At the PBEsol+SOC level, PbFCl-type LaOI (space group P4/nmm) (remark: doubtful: it relaxed to a cell whose proportions differ from the given one's by over 8%) shows an elastic constant C44 of 9.05 GPa and a Poisson's ratio (Hill) of 0.191.

At the CHGNet 0.3.0 (machine-learned potential) level, V3GeS4O (space group P-6m2) shows an elastic constant C44 of 47.28 GPa, a Poisson's ratio (Hill) of 0.327, a longitudinal wave velocity of the polycrystalline aggregate of 5.741 km/s, a transverse elastic wave velocity in the polycrystal of 2.914 km/s and a Θ_D (elastic) of 374.6 K.